Simulation summary

According to optB86b-vdW on r2SCAN geometries, solute K atoms in hexagonal niobium mononitride (P-6m2) (rich limits set by the pure elements or spontaneous vacancies, ignoring other compounds) (remark: the same calculation in r2SCAN missed its lab check; a structure wasn't relaxed in its final electronic state; this route is in doubt) has an equilibrium activation energy for diffusion by the Nb vacancy mechanism, relative to its most stable site (Nb-rich limit) of 5.99 eV and an equilibrium activation energy Q for diffusion via Nb vacancies in the N-rich limit, measured from its lowest-energy site of 3.32 eV.